Calculations on a Cr atom (in CrHO3; bonded to 3 O, and to O of the surface) of the adsorbed product of the step O-CrO2Cl* + H2O → O-CrO2(OH)* + HCl (earlier: CrO2Cl2 binds at O-H and loses Cl as HCl) on hydroxylated α-cristobalite SiO2(101) (single silanols, 4.9 OH/nm²) (adsorption density 0.61 nm⁻²) with r2SCAN on r2SCAN+rVV10 geometries (remark: the product may have lower forms) yield a ground-state Bader charge of Cr of 2.14 e.

Calculations on Cr migration by the interstitial mechanism in TiN in Fm-3m with r2SCAN yield a Bader atomic charge of chromium in the transition-state configuration of 0.69 e, a Cr magnetic moment at the saddle point of 0 μ_B, a relaxation volume at the saddle point of 17.2 Å^3, a minimum Cr-N distance at the transition state of 1.82 Å and a minimum Cr-Ti distance at the transition state of 1.87 Å.